[HSE06] HfSiO4 [I4_1/amd], Cu_Hf defect, charge +1, spin 2, about C1 symmetry, nucleus: Si with 4 O at 1.60 to 1.71 Å, 4.11 Å from the atom with the most spin (remark: a lower, rearranged state exists; the isotropic part lacks core polarization): ²⁹Si HFC A_xx (principal value of smallest magnitude) = 6.65 MHz, intermediate-magnitude principal value of the ²⁹Si hyperfine tensor = 7.46 MHz, largest-magnitude principal value of the ²⁹Si hyperfine tensor = 7.98 MHz